First-principles data

According to DFT (LDA), RuRh (R-3m, #166) has a volume of 13.2 Å³ per atom. At the MACE-MPA-0 (machine-learned potential) level, Ir3Pb2Se2 (R-3m, #166) (remark: doubtful: it relaxed to a cell whose proportions differ from the given one's by over 8%) shows a formation energy of 0.02 eV per atom. According to PET-OMAD-S (machine-learned potential), ordered Rb0.5K0.5Cu (Fm-3m, #225) (at 2 GPa) has a volume of 27.6 Å³ per atom. According to DFT-r2SCAN, MgCo5F12 (Cmmm) has a magnetic moment of 0.17 μB per atom. At the DFT-PBEsol level, HgF2 (Fm-3m, #225) shows a density of 9.289 g/cm³, a mean distance to the nearest neighbour of 2.402 Å, a lattice constant a of 5.546 Å and a mean distance from the Hg site to its 8 nearest neighbours of 2.402 Å. As measured, it has a = 5.54 Å (fluorite type). At the HSE06@PBE level, an isolated sheet of ordered Mo0.25W0.75Se2 (+3% biaxial strain in its plane) shows a calculated band gap of 1.60 eV. According to DFT-PBE, ordered Cd0.8Zn0.2Se0.8Te0.2 (R3m, #160) has a lattice constant a of 4.375 Å, a lattice constant c of 53.87 Å, a density of 5.347 g/cm³, a mean distance to the nearest neighbour of 2.644 Å, a shortest distance from Cd to its first shell of neighbours of 2.671 Å and a longest distance from Cd to its first shell of neighbours of 2.847 Å. According to DFT-PBEsol, Cs5Sr2Bi3 (I4/mmm, #139) has a formation energy of -0.55 eV per atom.